First-principles data

Al$_{2}$Ga$_{3}$InAs$_{6}$ [P1], neutral native arsenic interstitial (As$_{i}$), 24-atom host supercell, chemical potentials taken from the elemental phases | vdW-DF2 (remark: doubtful: it includes the strain energy of another functional's geometry) | defect formation energy 4.38 eV
ScInAl6N8 [P3m1], neutral N vacancy (site 1 of 8), 64-atom cell, from the pure elements | DFT (PBEsol) | defect formation energy 5.44 eV
La6Ga2NO [Fm-3m], neutral La interstitial, 30-atom cell, from the pure elements | PET-MAD-S 1.6 (machine-learned potential) | defect formation energy 1.54 eV
Ni$_{5}$CoFe$_{2}$ [Pbam], neutral nickel vacancy (V$_{Ni}$) (site 3 of 3), 32-atom host supercell, chemical potentials taken from the elemental phases | SOGGA (remark: doubtful: it includes the strain energy of another functional's geometry) | defect formation energy 2.27 eV
SnSi$_{3}$C$_{2}$Ge$_{2}$ [P3m1], neutral silicon vacancy (V$_{Si}$) (site 6 of 6), 48-atom host supercell, chemical potentials taken from the elemental phases | mBEEF (remark: doubtful: it includes the strain energy of another functional's geometry) | defect formation energy 2.17 eV
Ru$_{2}$LaSrSi$_{2}$ [P4mm], neutral silicon vacancy (V$_{Si}$) (site 2 of 2), 24-atom host supercell, chemical potentials taken from the elemental phases | DFT (r2SCAN) | defect formation energy 3.75 eV
AgCs$_{3}$F$_{4}$ [Immm], neutral cesium vacancy (V$_{Cs}$) (8-fold site), 32-atom host supercell, chemical potentials taken from the elemental phases | hybrid DFT (HSE06) (remark: doubtful: it includes the strain energy of another functional's geometry) | defect formation energy 4.52 eV
Sn$_{3}$MgCa$_{4}$ [C2/c], neutral antisite calcium on the tin sublattice (Ca$_{Sn}$) (next to 8 Ca and 2 Sn), 32-atom host supercell, chemical potentials taken from the elemental phases | hybrid DFT (HSE06) (remark: doubtful: it includes the strain energy of another functional's geometry) | defect formation energy 1.45 eV
Hf$_{4}$SSe$_{3}$Te$_{4}$ [Pm], neutral selenium vacancy (V$_{Se}$) (site 2 of 3), 24-atom host supercell, chemical potentials taken from the elemental phases | PET-OMat-S (machine-learned potential) (remark: doubtful: it includes the strain energy of another functional's geometry) | defect formation energy 3.60 eV
Fe2Pt [Pnma], neutral B interstitial, 24-atom cell, Fe-rich | r2SCAN+rVV10 (remark: doubtful: it includes the strain energy of another functional's geometry) | defect formation energy 0.79 eV
Ti$_{2}$LaCaO$_{6}$ [R32], neutral titanium vacancy (V$_{Ti}$), 40-atom host supercell, chemical potentials taken from the elemental phases | SevenNet-0 (machine-learned potential) | defect formation energy 3.11 eV
Li$_{2}$PbF$_{6}$ (lithium hexafluoroplumbate(IV)) [R3], neutral fluorine vacancy (V$_{F}$) (site 2 of 2), 36-atom host supercell, chemical potentials taken from the elemental phases | DFT (PBEsol) | defect formation energy 2.71 eV
Zr$_{2}$HfS$_{4}$Se$_{2}$ [P$\bar{3}$m1], neutral antisite zirconium on the hafnium sublattice (Zr$_{Hf}$), 63-atom host supercell, chemical potentials taken from the elemental phases | HSE06+D3(BJ) (remark: doubtful: it includes the strain energy of another functional's geometry) | defect formation energy 0.04 eV
SnSc$_{2}$MgN$_{4}$ [Pmm2], neutral scandium vacancy (V$_{Sc}$) (site 2 of 2), 32-atom host supercell, chemical potentials taken from the elemental phases | DFT (PBEsol) | defect formation energy 9.98 eV
Ge$_{6}$TeSe$_{5}$ [Cm], neutral helium interstitial (He$_{i}$), 36-atom host supercell, chemical potentials taken from the elemental phases | PET-OMat-S (machine-learned potential) | defect formation energy 0.88 eV
wurtzite BP [P63mc], neutral B vacancy, 36-atom cell, B-rich | DFT (PBEsol) (remark: doubtful) | defect formation energy 3.67 eV
ordered W$_{0.25}$Mo$_{0.75}$Ru$_{3}$ [P$\bar{6}$m2], neutral antisite tungsten on the ruthenium sublattice (W$_{Ru}$) (next to 2 Mo, 8 Ru and 2 W), 48-atom host supercell, chemical potentials taken from the elemental phases | r2SCAN+D3(BJ)-ATM+SOC (remark: doubtful: it includes the strain energy of another functional's geometry) | defect formation energy 0.55 eV
ordered Si$_{0.5}$Ge$_{0.5}$ [Imm2], neutral germanium vacancy (V$_{Ge}$) (next to 2 Ge and 2 Si), 32-atom host supercell, Ge-rich regime | DFT (LDA) | defect formation energy 2.85 eV
Ni$_{4}$ZrP$_{2}$ [P4$_{2}$/mnm], neutral nickel vacancy (V$_{Ni}$), 28-atom host supercell, chemical potentials taken from the elemental phases | DFT (r2SCAN) | defect formation energy 1.08 eV
Sn$_{2}$NiSrGe [I4mm], neutral antisite nickel on the germanium sublattice (Ni$_{Ge}$), 25-atom host supercell, chemical potentials taken from the elemental phases | r2SCAN+rVV10 (remark: doubtful: it includes the strain energy of another functional's geometry) | defect formation energy 1.10 eV
HgGeF6 [R-3], neutral Li interstitial, 32-atom cell, from the pure elements | r2SCAN-L (remark: doubtful: it includes the strain energy of another functional's geometry) | defect formation energy -3.02 eV
Rh$_{6}$VZr [P4/mmm], neutral antisite rhodium on the vanadium sublattice (Rh$_{V}$), 32-atom host supercell, chemical potentials taken from the elemental phases | MACE-MPA-0 (machine-learned potential) | defect formation energy 1.90 eV
Na$_{3}$BS$_{3}$ (sodium orthothioborate) [C2/c], neutral boron vacancy (V$_{B}$), 28-atom host supercell, chemical potentials taken from the elemental phases | DFT (r2SCAN) | defect formation energy 3.02 eV
Hf$_{4}$MgS$_{8}$ [C2/m], neutral hafnium vacancy (V$_{Hf}$) (site 2 of 2), 26-atom host supercell, chemical potentials taken from the elemental phases | DFT (r2SCAN) | defect formation energy 3.07 eV